Computed values

With r2SCAN, we obtain for V4FeRh (space group P4/mmm) a mean Bader basin volume (V) of 11.5 Å³, a mean Bader basin volume (Fe) of 14.9 Å³ and a mean Bader basin volume (Rh) of 18.3 Å³.